First-principles data

## zincite (zinc oxide), vacancy–hydrogen defect pair (Va$_{\mathrm{Zn}}$–H$_{\mathrm{i}}$), charge +1, spin 1, about Cs symmetry, nucleus: Zn with 4 O at 1.94 to 2.01 Å, 2.01 Å from the atom with the most spin, mean of 2 alike, the lower in isotropic coupling's size of 2 such
HSE06 results
remark: the isotropic part lacks core polarization
isotropic ⁶⁷Zn hyperfine coupling a: -9.49 MHz
axial ⁶⁷Zn hyperfine coupling b (A∥ = a + 2b): -0.92 MHz